Computed values

compound  symmetry  system  theory  remark  result
MgNi6Ge6  P6/mmm  r2SCAN structure  HSE06  -  ρλ along the a axis at constant λ 18.8 ×10⁻¹⁶ Ω m²; resistivity–mean free path product for transport along c, constant-λ approximation 8.30 ×10⁻¹⁶ Ω m²; resistivity-mean free path product ρλ in the constant-λ approximation (from the orientationally averaged conductivity) 13.2 ×10⁻¹⁶ Ω m²
YReB4  Pbam  r2SCAN structure, axes c < a < b  PBEsol  -  ρλ along the a axis at constant λ 19.3 ×10⁻¹⁶ Ω m²; ρλ along the b axis at constant λ 37.6 ×10⁻¹⁶ Ω m²; resistivity–mean free path product for transport along c, constant-λ approximation 22.9 ×10⁻¹⁶ Ω m²; resistivity-mean free path product ρλ in the constant-λ approximation (from the orientationally averaged conductivity) 24.6 ×10⁻¹⁶ Ω m²
L12 NbRu3  Pm-3m  r2SCAN structure  r2SCAN + SOC  -  ρ₀λ figure of merit in the constant-mean-free-path approximation 4.92 ×10⁻¹⁶ Ω m²
KPb2  P63/mmc  r2SCAN structure  LAK  -  ρλ along the a axis at constant λ 21.6 ×10⁻¹⁶ Ω m²; resistivity–mean free path product for transport along c, constant-λ approximation 22.9 ×10⁻¹⁶ Ω m²; resistivity-mean free path product ρλ in the constant-λ approximation (from the orientationally averaged conductivity) 22.0 ×10⁻¹⁶ Ω m²
LaNi2Sn2  I4/mmm  r2SCAN structure  HSE06  -  ρλ along the a axis at constant λ 14.4 ×10⁻¹⁶ Ω m²; resistivity–mean free path product for transport along c, constant-λ approximation 10.1 ×10⁻¹⁶ Ω m²; resistivity-mean free path product ρλ in the constant-λ approximation (from the orientationally averaged conductivity) 12.6 ×10⁻¹⁶ Ω m²
La3HfSb5  P6_3/mcm  r2SCAN structure  r2SCAN  without dispersion, so weakly bound layers or chains may lie too far apart  ρλ along the a axis at constant λ 77.4 ×10⁻¹⁶ Ω m²; resistivity–mean free path product for transport along c, constant-λ approximation 20.3 ×10⁻¹⁶ Ω m²; resistivity-mean free path product ρλ in the constant-λ approximation (from the orientationally averaged conductivity) 39.9 ×10⁻¹⁶ Ω m²
Li2PdIn  F-43m  r2SCAN structure  r2SCAN  -  ρ₀λ figure of merit in the constant-mean-free-path approximation 9.04 ×10⁻¹⁶ Ω m²
Y2Rh3Ge  R-3m  -  TASK  not checked against measurements  ρλ along the a axis at constant λ 19.6 ×10⁻¹⁶ Ω m²; resistivity–mean free path product for transport along c, constant-λ approximation 8.54 ×10⁻¹⁶ Ω m²; orientation-averaged ρ₀λ figure of merit in the constant-mean-free-path approximation 13.7 ×10⁻¹⁶ Ω m²
L21 ScAg2In  -  r2SCAN structure  LAK  -  ρ₀λ figure of merit in the constant-mean-free-path approximation 16.7 ×10⁻¹⁶ Ω m²
TiNiSi-type ScRuSi  -  r2SCAN structure, axes b < a < c  HSE06  -  ρλ along the a axis at constant λ 25.5 ×10⁻¹⁶ Ω m²; ρλ along the b axis at constant λ 10.1 ×10⁻¹⁶ Ω m²; resistivity–mean free path product for transport along c, constant-λ approximation 13.1 ×10⁻¹⁶ Ω m²; resistivity-mean free path product ρλ in the constant-λ approximation (from the orientationally averaged conductivity) 14.0 ×10⁻¹⁶ Ω m²
Lu6Ni2Ga  Immm  r2SCAN structure, axes a < b < c  r2SCAN  -  ρλ along the a axis at constant λ 24.4 ×10⁻¹⁶ Ω m²; ρλ along the b axis at constant λ 36.1 ×10⁻¹⁶ Ω m²; resistivity–mean free path product for transport along c, constant-λ approximation 44.1 ×10⁻¹⁶ Ω m²; resistivity-mean free path product ρλ in the constant-λ approximation (from the orientationally averaged conductivity) 32.8 ×10⁻¹⁶ Ω m²
Li2Ga  Cmcm  r2SCAN structure, axes c < a < b  LAK  -  ρλ along the a axis at constant λ 16.4 ×10⁻¹⁶ Ω m²; ρλ along the b axis at constant λ 20.5 ×10⁻¹⁶ Ω m²; resistivity–mean free path product for transport along c, constant-λ approximation 11.7 ×10⁻¹⁶ Ω m²; resistivity-mean free path product ρλ in the constant-λ approximation (from the orientationally averaged conductivity) 15.3 ×10⁻¹⁶ Ω m²
L12 YPt3  Pm-3m  r2SCAN structure  r2SCAN + SOC  -  ρ₀λ figure of merit in the constant-mean-free-path approximation 11.2 ×10⁻¹⁶ Ω m²
skutterudite BaPt4Ge12  -  r2SCAN structure  r2SCAN + SOC  -  ρ₀λ figure of merit in the constant-mean-free-path approximation 21.7 ×10⁻¹⁶ Ω m²
CaNi2Zn3  P6/mmm  r2SCAN structure  PBEsol  -  ρλ along the a axis at constant λ 15.9 ×10⁻¹⁶ Ω m²; resistivity–mean free path product for transport along c, constant-λ approximation 7.88 ×10⁻¹⁶ Ω m²; resistivity-mean free path product ρλ in the constant-λ approximation (from the orientationally averaged conductivity) 11.9 ×10⁻¹⁶ Ω m²
TaPd2  Immm  r2SCAN structure, axes a < b < c  r2SCAN  -  ρλ along the a axis at constant λ 7.19 ×10⁻¹⁶ Ω m²; ρλ along the b axis at constant λ 8.13 ×10⁻¹⁶ Ω m²; resistivity–mean free path product for transport along c, constant-λ approximation 19.1 ×10⁻¹⁶ Ω m²; resistivity-mean free path product ρλ in the constant-λ approximation (from the orientationally averaged conductivity) 9.53 ×10⁻¹⁶ Ω m²
Heusler Cu2ZrAl  Fm-3m  -  HSE06  not checked against measurements  ρ₀λ figure of merit in the constant-mean-free-path approximation 12.5 ×10⁻¹⁶ Ω m²
LuCd2  P6/mmm  r2SCAN structure  r2SCAN  the lattice has imaginary phonons at 295 K in one or more functionals  ρλ along the a axis at constant λ 13.2 ×10⁻¹⁶ Ω m²; resistivity–mean free path product for transport along c, constant-λ approximation 7.57 ×10⁻¹⁶ Ω m²; resistivity-mean free path product ρλ in the constant-λ approximation (from the orientationally averaged conductivity) 10.6 ×10⁻¹⁶ Ω m²
YNiGa4  Cmcm  r2SCAN structure, axes a < c < b  HSE06  -  ρλ along the a axis at constant λ 12.9 ×10⁻¹⁶ Ω m²; ρλ along the b axis at constant λ 25.6 ×10⁻¹⁶ Ω m²; resistivity–mean free path product for transport along c, constant-λ approximation 14.7 ×10⁻¹⁶ Ω m²; resistivity-mean free path product ρλ in the constant-λ approximation (from the orientationally averaged conductivity) 16.3 ×10⁻¹⁶ Ω m²
FeB-type TiSi  Pnma  -  TASK  not checked against measurements  ρλ along the a axis at constant λ 32.5 ×10⁻¹⁶ Ω m²; ρλ along the b axis at constant λ 30.2 ×10⁻¹⁶ Ω m²; resistivity–mean free path product for transport along c, constant-λ approximation 32.9 ×10⁻¹⁶ Ω m²; orientation-averaged ρ₀λ figure of merit in the constant-mean-free-path approximation 31.8 ×10⁻¹⁶ Ω m²
ZrPtGa  P-62c  r2SCAN structure  r2SCAN + SOC  -  ρλ along the a axis at constant λ 114 ×10⁻¹⁶ Ω m²; resistivity–mean free path product for transport along c, constant-λ approximation 25.9 ×10⁻¹⁶ Ω m²; resistivity-mean free path product ρλ in the constant-λ approximation (from the orientationally averaged conductivity) 53.4 ×10⁻¹⁶ Ω m²
LaMg2Cu9  P6_3/mmc  r2SCAN structure  PBEsol  -  ρλ along the a axis at constant λ 21.4 ×10⁻¹⁶ Ω m²; resistivity–mean free path product for transport along c, constant-λ approximation 11.0 ×10⁻¹⁶ Ω m²; resistivity-mean free path product ρλ in the constant-λ approximation (from the orientationally averaged conductivity) 16.3 ×10⁻¹⁶ Ω m²
NiB  Cmcm  -  PBEsol  not checked against measurements  ρλ along the a axis at constant λ 14.6 ×10⁻¹⁶ Ω m²; ρλ along the b axis at constant λ 10.9 ×10⁻¹⁶ Ω m²; resistivity–mean free path product for transport along c, constant-λ approximation 8.50 ×10⁻¹⁶ Ω m²; orientation-averaged ρ₀λ figure of merit in the constant-mean-free-path approximation 10.8 ×10⁻¹⁶ Ω m²
Hf2PbC MAX phase  -  -  HSE06  not checked against measurements  ρλ along the a axis at constant λ 9.98 ×10⁻¹⁶ Ω m²; resistivity–mean free path product for transport along c, constant-λ approximation 38.7 ×10⁻¹⁶ Ω m²; orientation-averaged ρ₀λ figure of merit in the constant-mean-free-path approximation 13.3 ×10⁻¹⁶ Ω m²